At the rev-vdW-DF2 level, CHCC(O)O_ads on iridium (100) shows a shortest adsorbate-to-substrate C–Ir bond distance of 2.07 angstrom, a shortest adsorbate-to-substrate O–Ir bond distance of 2.12 angstrom, an adsorbate C–H bond length of 1.10 angstrom, a longest C-C bond length in the adsorbate of 1.50 angstrom and a r_max(C–O), adsorbate-internal bonds of 1.41 angstrom.